DFT results

| Formula | Space group | System | Functional | QTAIM charge of the Cu atom with the defect in the +1 charge state [e] | QTAIM charge of the Cu atom with the defect in the 0 charge state [e] | QTAIM charge of the Cu atom with the defect in the -1 charge state [e] | QTAIM charge of the Cu atom with the defect in the -2 charge state [e] |
|---|---|---|---|---|---|---|---|
| cubic ordered Ga0.25Al0.75P | P-43m, cubic | Cu atom occupying a Ga lattice site (Cu_Ga), ordered phase of the alloy | r2SCAN | 0.40 | 0.39 | 0.37 | 0.27 |